First-principles data

BaZr3N4 (P63/mmc)
functional: r2SCAN
formation energy: -1.7 eV per atom

Y3Mg2TiS8 (R-3m)
functional: r2SCAN
Ti magnetic moment: 0.81 μB

CrCoIr2 (Pmm2)
functional: r2SCAN
calculated band gap Eg: 0.0 eV

Hf2SbAs (P63/mmc)
functional: r2SCAN
elastic tensor component C11: 173 GPa
elastic tensor component C12: 84.5 GPa
elastic tensor component C13: 96.5 GPa
elastic tensor component C33: 195 GPa
elastic tensor component C44: 113 GPa